{"formula": "ScPt2Si2", "sg": "P4/nmm", "xc": "r2SCAN", "EFG Vzz (Sc) [×10²¹ V/m²]": 2.26, "electric field gradient asymmetry η at the scandium nucleus": 0.00, "magnitude of the Sc quadrupole coupling constant [MHz]": 12.0, "Sc NQR frequency ν_NQR (highest line) [MHz]": 2.58}
{"formula": "Ba₂InIrO₆", "sg": "Fm3̄m", "xc": "r2SCAN", "EFG Vzz (Ba) [×10²¹ V/m²]": 0.00, "EFG Vzz (In) [×10²¹ V/m²]": 0.00, "EFG Vzz (Ir) [×10²¹ V/m²]": 0.00, "EFG Vzz (O) [×10²¹ V/m²]": 11.2, "electric field gradient asymmetry η at the oxygen nucleus": 0.00, "magnitude of the O quadrupole coupling constant [MHz]": 6.92}
{"formula": "Y₄Ir₃Ag", "sg": "R3̄m", "xc": "r2SCAN", "EFG Vzz (Ag) [×10²¹ V/m²]": -0.62, "electric field gradient asymmetry η at the silver nucleus": 0.00}
{"formula": "Fr₂Te₂Se₃", "sg": "C2/m", "xc": "r²SCAN+rVV10", "EFG Vzz (Fr) [×10²¹ V/m²]": 16.0, "electric field gradient asymmetry η at the francium nucleus": 0.67, "EFG Vzz (Te) [×10²¹ V/m²]": -90.9, "electric field gradient asymmetry η at the tellurium nucleus": 0.25}
{"formula": "CsTlAg2Cl4", "sg": "I222", "xc": "r²SCAN+rVV10", "EFG Vzz (Cs) [×10²¹ V/m²]": 2.60, "electric field gradient asymmetry η at the cesium nucleus": 0.54, "magnitude of the Cs quadrupole coupling constant [MHz]": 0.215, "Cs NQR frequency ν_NQR (highest line) [MHz]": 0.045, "EFG Vzz (Tl) [×10²¹ V/m²]": -3.29, "electric field gradient asymmetry η at the thallium nucleus": 0.03}
{"formula": "BaPt₂SnSb", "sg": "P2₁/m", "xc": "r2SCAN", "EFG Vzz (Sb) [×10²¹ V/m²]": 5.72, "electric field gradient asymmetry η at the antimony nucleus": 0.09, "magnitude of the Sb quadrupole coupling constant [MHz]": 75.1, "Sb NQR frequency ν_NQR (highest line) [MHz]": 22.5}
{"formula": "LiTlZrCl₆", "sg": "P3̄1c", "xc": "r²SCAN+rVV10", "EFG Vzz (Li) [×10²¹ V/m²]": -0.008, "electric field gradient asymmetry η at the lithium nucleus": 0.00, "magnitude of the Li quadrupole coupling constant [MHz]": 0.0081, "Li NQR frequency ν_NQR (highest line) [MHz]": 0.0041, "EFG Vzz (Tl) [×10²¹ V/m²]": -3.36, "electric field gradient asymmetry η at the thallium nucleus": 0.00}
{"formula": "CsKAuH₃", "sg": "P6₃/mmc", "xc": "r2SCAN", "EFG Vzz (Cs) [×10²¹ V/m²]": 9.24, "electric field gradient asymmetry η at the cesium nucleus": 0.00, "magnitude of the Cs quadrupole coupling constant [MHz]": 0.766, "Cs NQR frequency ν_NQR (highest line) [MHz]": 0.164, "EFG Vzz (K) [×10²¹ V/m²]": 0.27, "electric field gradient asymmetry η at the potassium nucleus": 0.00}
{"formula": "Mg₂Ag₂Au₃", "sg": "C2/m", "xc": "r2SCAN", "EFG Vzz (Mg) [×10²¹ V/m²]": 0.28, "electric field gradient asymmetry η at the magnesium nucleus": 0.39, "magnitude of the Mg quadrupole coupling constant [MHz]": 1.33, "Mg NQR frequency ν_NQR (highest line) [MHz]": 0.387, "EFG Vzz (Ag) [×10²¹ V/m²]": 3.77, "electric field gradient asymmetry η at the silver nucleus": 0.21}
{"formula": "manganese aluminum germanide (MnAlGe)", "sg": "Pnma", "xc": "r2SCAN", "EFG Vzz (Mn) [×10²¹ V/m²]": -3.05, "electric field gradient asymmetry η at the manganese nucleus": 0.48, "magnitude of the Mn quadrupole coupling constant [MHz]": 24.3, "Mn NQR frequency ν_NQR (highest line) [MHz]": 7.01, "EFG Vzz (Al) [×10²¹ V/m²]": 1.69, "electric field gradient asymmetry η at the aluminum nucleus": 0.17}
{"formula": "Ti3Pt2Ga3", "sg": "P-62m", "xc": "r2SCAN", "EFG Vzz (Ti) [×10²¹ V/m²]": 4.77, "electric field gradient asymmetry η at the titanium nucleus": 0.12, "magnitude of the Ti quadrupole coupling constant [MHz]": 28.5, "Ti NQR frequency ν_NQR (highest line) [MHz]": 6.10, "EFG Vzz (Ga) [×10²¹ V/m²]": -7.30, "electric field gradient asymmetry η at the gallium nucleus": 0.56}
{"formula": "AgZn2GaO4", "sg": "I-42m", "xc": "r2SCAN", "EFG Vzz (Ag) [×10²¹ V/m²]": 4.61, "electric field gradient asymmetry η at the silver nucleus": 0.00, "EFG Vzz (Zn) [×10²¹ V/m²]": 4.35, "electric field gradient asymmetry η at the zinc nucleus": 0.00, "magnitude of the Zn quadrupole coupling constant [MHz]": 12.8, "Zn NQR frequency ν_NQR (highest line) [MHz]": 3.85}